Simulation summary

[transition-state theory on optB88-vdW//r2SCAN+rVV10 (no better than guessing on published processes)] clean molybdenum (110) versus OH-terminated amorphous SiO2 (4.1 OH/nm²), initial uptake of Mo(CO)6 after the inhibitor C6H6 (100 Pa; a layer with a one-molecule gap in each cell wherever it stays), at 10 Pa precursor (remark: r2SCAN+rVV10 missed its lab check on sticking probabilities; first steps on ideal surfaces, not a film's selectivity; one patch of a glass that a learned potential made; the slab has a lower form; this approach missed its lab check on selectivity; uptake on Mo(110) may be too high): orders of magnitude by which uptake on Mo(110) is faster than on SiO2 at 150 °C = 7.1, orders of magnitude by which uptake on Mo(110) is faster than on SiO2 at 250 °C = 6.6, orders of magnitude by which uptake on Mo(110) is faster than on SiO2 at 350 °C = 6.2